Simulation summary

Co3P2 (tricobalt diphosphide) (P-4m2, No. 115) by r2SCAN + spin-orbit coupling -> magnetic anisotropy constant 0.081 MJ/m³, magnetic anisotropy energy 0.0095 meV per magnetic atom
MnRuPtAl (F-43m) by r2SCAN + spin-orbit coupling -> magnetic anisotropy constant 0.34 MJ/m³, magnetic anisotropy energy 0.12 meV per magnetic atom
Ni15PdAl4 (P4/mmm, No. 123) by r2SCAN + spin-orbit coupling -> magnetic anisotropy constant -0.040 MJ/m³, magnetic anisotropy energy -0.0061 meV per magnetic atom
CsFe(SO4)2 (P-3m1, No. 164) by r2SCAN + spin-orbit coupling -> magnetic anisotropy constant 0.019 MJ/m³, magnetic anisotropy energy 0.023 meV per magnetic atom
Mo3Mn3Si2 (R32) by r2SCAN + spin-orbit coupling -> magnetic anisotropy constant 0.17 MJ/m³, magnetic anisotropy energy 0.037 meV per magnetic atom
MgTi5Co6 (Immm, No. 71) by r2SCAN + spin-orbit coupling -> magnetic anisotropy constant 0.0029 MJ/m³, magnetic anisotropy energy 0.0005 meV per magnetic atom
CrPd2Pt9 (P4/mmm, No. 123) by r2SCAN + spin-orbit coupling -> magnetic anisotropy constant -2.67 MJ/m³, magnetic anisotropy energy -3.0 meV per magnetic atom
NbCoNiGa (F-43m, No. 216) by r2SCAN + spin-orbit coupling -> magnetic anisotropy constant -0.30 MJ/m³, magnetic anisotropy energy -0.097 meV per magnetic atom
Zr6CrSn2 (P-62m, No. 189) by r2SCAN + spin-orbit coupling -> magnetic anisotropy constant 0.076 MJ/m³, magnetic anisotropy energy 0.095 meV per magnetic atom
Ca2MnPd9 (P4/mmm, No. 123) by r2SCAN + spin-orbit coupling -> magnetic anisotropy constant -0.017 MJ/m³, magnetic anisotropy energy -0.021 meV per magnetic atom
VPd5P (P4/mmm) by r2SCAN + spin-orbit coupling -> magnetic anisotropy constant 0.13 MJ/m³, magnetic anisotropy energy 0.083 meV per magnetic atom, magnetic anisotropy field 1.3 T, magnetic hardness parameter 1.64, bound on the energy product 12 kJ/m³
GdYV2O8 (I-4m2, No. 119) by r2SCAN + spin-orbit coupling -> magnetic anisotropy constant 0.093 MJ/m³, magnetic anisotropy energy 0.094 meV per magnetic atom